First-principles data

Within r²SCAN, a VPd$_3$/6H-SiC(000$\bar{1}$) Schottky contact is found to have an energy per unit interface area of 0.93 J/m^2.
Within r²SCAN, a NbGa$_3$/BP(001) Schottky contact is found to have an energy per unit interface area of 1.53 J/m^2.
Within r²SCAN, a TiNi$_2$Ga/Si(001) Schottky contact is found to have an energy per unit interface area of 0.35 J/m^2.
Within r²SCAN, PdCu on β-Ga2O3(001) is found to have an energy per unit interface area of 1.85 J/m^2.